platinum bismuth antimonide (Pt16BiSb) in C2/m
functional: GFN1-xTB (tight binding)
highest Γ-point phonon frequency of the simulation cell: 170.1 cm-1